Within rVV10, FeC2N2S2 (C2/m, monoclinic) (+0.75% strain applied along the [100] axis) (remark: not the ground state) is found to have a net moment of 0.57 μB/atom.